Calculated properties

tetragonal Y2Ir3PdSi4 (space group P-4m2, #115) by r²SCAN => avg. Bader charge (Y) 1.81 e, avg. Bader charge (Ir) -2.23 e, avg. Bader charge (Pd) -0.73 e, avg. Bader charge (Si) 0.95 e
Mg3Zn3Al8 (space group Immm) by r²SCAN => Im ε_inter at ħω = 0.5 eV 111, Im ε_inter at ħω = 0.75 eV 95, Im ε_inter at ħω = 1 eV 70, Im ε_inter at ħω = 1.25 eV 55, Im ε_inter at ħω = 1.5 eV 54, Im ε_inter at ħω = 2 eV 41
monoclinic Nb4Cr2Al3C3 (space group C2/c, #15) by r²SCAN => 4d-projected local density of states at the Fermi level per eV per niobium atom 0.49, 3d-projected local density of states at the Fermi level per eV per chromium atom 0.75, 3p-projected local density of states at the Fermi level per eV per aluminum atom 0.10, 2p-projected local density of states at the Fermi level per eV per carbon atom 0.071
monoclinic AgSn5Te6 (space group C2/m, #12) by r²SCAN+rVV10 => E_form -0.25 eV/atom
tetragonal Nb5GaP2 (space group I4/mcm, #140) by r²SCAN => Ga-site Vzz 1.24 ×10²¹ V/m², quadrupole asymmetry parameter for gallium 0.00, modulus of the gallium nuclear quadrupole coupling e²Qq/h 5.11 MHz, Ga NQR frequency ν_NQR (highest line) 2.56 MHz, P-site Vzz 2.72 ×10²¹ V/m², quadrupole asymmetry parameter for phosphorus 0.10
monoclinic Zn2(PO4)F (space group C2/c, #15) by r²SCAN => E_hull 0.0 meV per atom, crystal binding energy relative to isolated atoms 4.57 eV/atom, mass density 4.63 g/cc
rhombohedral Y3Rh7Zn2 (space group R-3m, #166) by r²SCAN => optical dielectric constant (real part, 633 nm) -8.2, imaginary part of the dielectric function at 633 nm 27
orthorhombic In3Ga11 (space group Immm, #71) by r²SCAN => optical dielectric constant (real part, 633 nm) -50, imaginary part of the dielectric function at 633 nm 28
tetragonal KIn(C2O4)2·4H2O (space group I41/a, #88) by r²SCAN+rVV10 => modulus of the indium nuclear quadrupole coupling e²Qq/h 86.5 MHz, In NQR frequency ν_NQR (highest line) 14.4 MHz, C-site Vzz 3.79 ×10²¹ V/m², quadrupole asymmetry parameter for carbon 0.36
CePtSi2 (space group Cmcm) by r²SCAN => Im ε_inter at ħω = 3 eV 12, Im ε_inter at ħω = 5 eV 8.8
CaAg8In4 (space group I4/mmm) by r²SCAN => DOS at the Fermi level 0.30 per eV per atom
Eu2P3N7 (space group P-421m) by r²SCAN => unscreened plasma frequency 0.49 eV, √⟨v_F²⟩ 0.98 ×10⁵ m/s, ρ·λ 231 ×10⁻¹⁶ Ω m², smallest intraband plasma frequency 0.44 eV, highest plasma frequency ωp in any direction 0.58 eV, product of resistivity and electron mean free path along the most favourable axis 190 ×10⁻¹⁶ Ω m²
trigonal Zn2TeSe (space group P3m1, #156) by r²SCAN+rVV10 => valence-band separation Ev1 − Ev2 0.00 eV
monoclinic Ba3MoO6 (space group P21/c, #14) by r²SCAN => elastic stiffness constant C46 11.4 GPa
Co5Pt (space group Cmmm) by r²SCAN => local magnetic moment on Pt 0.37 μB
C14H10N4O6S (space group P-1) by r²SCAN+rVV10 => electron effective mass m* 8.80 m_e